Simulation summary

monoclinic HfAu$_{6}$Al in C2/m, #12
functional: r2SCAN
EFG asymmetry parameter η at the Hf site: 0.44

Hf3ZrO8 in P-1, Mn on Hf's site, site 2i at 0.22 0.21 0.98
functional: r²SCAN with HSE06 band edges
remark: further charges may be stable
photoluminescence linewidth at 300 K for recombination of a conduction-band electron with the defect in charge state 0: 0.73 eV

MgTiN2 in R-3m
functional: GW (G₀W₀@r²SCAN)
calculated band-gap energy: 1.2 eV

monoclinic Ca$_{2}$AuGa in P2$_{1}$/m, #11
functional: r2SCAN
main component V$_{zz}$ of the EFG tensor at Au: 19.8 ×10²¹ V/m²
EFG asymmetry parameter η at the Au site: 0.95
size of the Au NMR quadrupolar coupling C$_{Q}$: 262 MHz
highest NQR transition frequency for Au: 150 MHz